According to r2SCAN-L, SrMgZn (11-20) in P-6m2 (d_slab = 4.8 Å) (remark: doubtful: it includes the strain energy of another functional's geometry) has a surface energy of 0.59 J/m2.